First-principles data

Calculations on ScAgCu₂F₈ (I4̄) (+3.6% biaxial (001) strain at constant perpendicular cell length) with r2SCAN yield a largest spin moment on one atom of 0.778 μB, an energy relative to the unstrained cell of 24.28 meV/atom and a mean in-plane stress, positive in tension of 8.150 GPa.
With r2SCAN, we obtain for AuCdAlTe₃ (Cm) a shear modulus (Hill average) of 17.18 GPa, a Young's modulus (Hill average) of 46.10 GPa, a Poisson's ratio (Hill average) of 0.342, a longitudinal speed of sound in a polycrystal of 3.378 km/s and a transverse speed of sound in a polycrystal of 1.656 km/s.
Calculations on ordered Hf₀.₁₂₅Zr₀.₈₇₅ (Immm) (-1.2% (100) biaxial strain) with r2SCAN yield a lattice constant a of 3.156 Å, a lattice constant b of 9.801 Å, a lattice constant c of 11.72 Å, a density of 7.483 g/cm³, a mean distance to the nearest neighbour of 2.926 Å and a shortest distance from Zr to its first shell of neighbours of 2.874 Å.
With mBJ, we obtain for baddeleyite (ZrO₂) (remark: doubtful) a hole mass (harmonic mean over directions) of 2.658 m_e.
With r2SCAN, we obtain for Ti₂Nb₂MoNi (P4mm) a volume of 16 Å³/atom.
Calculations on Ni3AgIn4 (Im-3m) (+1.5% shear strain between [001] and [110]) with r2SCAN yield a mean distance to the nearest neighbour of 2.747 Å, a shortest distance from Ag to its first shell of neighbours of 2.747 Å and a longest distance from Ag to its first shell of neighbours of 2.786 Å.
Calculations on Al₂STe₂ (Imm2) with BLYP yield a formation energy of -0.9 eV/atom.
Calculations on NaSbO₃ (Cmcm) (+2% [010] uniaxial strain) with LAK yield a mean electron effective mass of 0.42 m_e.
Calculations on alpha-Zn3P2 (P42/nmc) (at 10 GPa) with LDA yield a calculated band gap of 0.3 eV. Measurements on Zn3P2 (tetragonal, P42/nmc) at ambient pressure find a band gap of 1.5 eV (direct).
Calculations on Ti₃Au₂In (P4/mmm) with HSE06 (remark: doubtful) yield a net magnetic moment of 0.5 μB/atom.
With r2SCAN, we obtain for ordered InP₀.₂Sb₀.₈ (Cmmm) (pressurized to 2 GPa) a volume of 26 Å³/atom.
Calculations on C6H8Al2O4 (P-1) (+2% uniaxial strain along [001]) with PET-OMat-S+D3(BJ) (machine-learned potential) yield an energy relative to the unstrained cell of 0.138 meV/atom and a uniaxial stress, positive in tension of 0.258 GPa.
Calculations on RuBi₂ (C2/m) with TM yield a volume of 25 Å³/atom.
With LAK, we obtain for AlO (Imm2) a volume of 15 Å³/atom.
Calculations on Ag₂SbGaTe₄ (C2) with PET-OMat-S (machine-learned potential) yield a lowest optical phonon at the zone centre (negative if imaginary) of 28.82 cm⁻¹.
With PBEsol, we obtain for FeNbGe₂ (Pmmn) (parallel (FM) spin order) a largest spin moment on one atom of 2.447 μB, a density of states within about 0.4 eV of the Fermi level of 0.639 states/eV per atom and a spin polarisation near the Fermi level of -31.06 %.